## the second intermediate in the aqueous cleavage of the Si-O bond of Si(OSi(OH)3)2F-OSi(OH)3 (a cluster model of SiO2) by HF, 3 further explicit waters, etchant at 1 mol/L, associative path; at this point: adduct
B3LYP-D4/C-PCM results
Si-O distance (bond to the leaving group): 2.028 Å

## aqueous Si(CH3)2(CH2OC(O)(C(CH3)(=CH2)))-OCH3, before any attack on the bond shown by the dash
B3LYP-D4/C-PCM results
Si-O distance (bond to the leaving group): 1.667 Å

## second transition state in the aqueous cleavage of the Si-O bond of Si(OSiH3)(OH)2-OSiH3 (a cluster model of SiO2) by HF with acetic acid, 3 further explicit waters, etchant at 1 mol/L, its parts already together, associative path; at this point: H transfer
B3LYP-D4/C-PCM results
Si-O distance (bond to the leaving group): 1.843 Å
magnitude of the imaginary frequency: 302 cm-1

## second transition state in the aqueous cleavage of the Si-O bond of Si(OH)2F-OSi(OH)3 (a cluster model of SiO2) by water (helped by ethylenediamine), 3 further explicit waters, etchant at 1 mol/L, associative path; at this point: Si-O breaks and H transfer
B3LYP-D4/C-PCM results
Si-O distance (bond to the leaving group): 2.253 Å
magnitude of the imaginary frequency: 176 cm-1

## third transition state in the aqueous cleavage of the Si-O bond of Si(OSiH3)F2-OSiH3 (a cluster model of SiO2) by water (helped by F⁻), 3 further explicit waters, etchant at 1 mol/L, associative path; at this point: Si-O breaks and H transfer
B3LYP-D4/C-PCM results
Si-O distance (bond to the leaving group): 2.302 Å
magnitude of the imaginary frequency: 143 cm-1

## TS for the homogeneous vapor-phase exchange of ligands that converts Si(OCH$_{3}$)$_{4}$ and Si$_{2}$H$_{6}$ into SiH(OCH$_{3}$)$_{3}$ and CH$_{3}$OSiH$_{2}$SiH$_{3}$, on the singlet surface
ωB97X-D3(BJ) results
Si-O distance (forming bond): 1.88 Å
Si-O Mayer bond order (forming bond): 0.58

## the second intermediate in the aqueous cleavage of the Si-O bond of SiF3-OB(OH)3⁻ (a cluster model of borosilicate glass) by HF2⁻, 3 further explicit waters, etchant at 1 mol/L, associative path; at this point: adduct
B3LYP-D4/C-PCM results
remark: continuum solvation is poor at so high a charge
Si-O distance (bond to the leaving group): 1.840 Å

## the second transition state in the aqueous cleavage of the Si-O bond of Si(OSiH3)(OH)2-OH (a cluster model of SiO2) by HF2⁻, 3 further explicit waters, etchant at 1 mol/L, associative path; at this point: 2 H transfers
B3LYP-D4/C-PCM results
Si-O distance (bond to the leaving group): 1.772 Å
magnitude of the imaginary frequency: 607 cm-1

## third transition state in the aqueous cleavage of the Si-O bond of Si(OH)3-OSiH3 (a cluster model of SiO2) by water (helped by H2SO4), 3 further explicit waters, etchant at 1 mol/L, its parts already together, associative path; at this point: Si-O breaks
B3LYP-D4/C-PCM results
Si-O distance (bond to the leaving group): 2.162 Å
magnitude of the imaginary frequency: 105 cm-1

## intermediate IM2 in the attack of HF on Si(OH)$_{3}$-OSiH$_{3}$ (a molecular model of SiO$_{2}$) leading to Si–O cleavage in water, 4 further explicit waters, etchant at 1 mol/L, associative path; at this point: adduct
B3LYP-D4/C-PCM results
Si-O distance (bond to the leaving group): 1.888 Å
Si-F distance (new bond): 1.691 Å
angle between the new bond and the bond to the leaving group: 179 degrees

## first transition state for hydrolysis of the Si-O bond of the SiO$_{2}$ cluster model SiF$_{3}$-OSi(OH)$_{3}$ in aqueous solution, 3 further explicit waters, in pure water, associative path; at this point: Si-O forms
B3LYP-D4/C-PCM results
Si-O distance (bond to the leaving group): 1.593 Å
magnitude of the imaginary frequency: 162 cm-1
Si-O distance (forming bond): 2.227 Å
angle between the forming bond and the bond to the leaving group: 84 degrees

## third transition state in the aqueous cleavage of the Si-O bond of Si(OH)3-OSn(OH)3 (a cluster model of a silicate of Sn) by F⁻, 3 further explicit waters, etchant at 1 mol/L, associative path; at this point: Si-O breaks
B3LYP-D4/C-PCM results
Si-O distance (bond to the leaving group): 2.241 Å
magnitude of the imaginary frequency: 152 cm-1